First-principles data

We ran TASK on an O vacancy near the interface of monoclinic HfO2(001) on amorphous SiO2 (0.7 Å into the monoclinic HfO2 from interface 1) (remark: one site in one model; a metastable level in HSE06; the defect moves or rebonds away from this site; the same calculation in HSE06 missed its lab check) and found that its (+2/+1) charge transition level above the VBM of monoclinic HfO2 is 4.57 eV.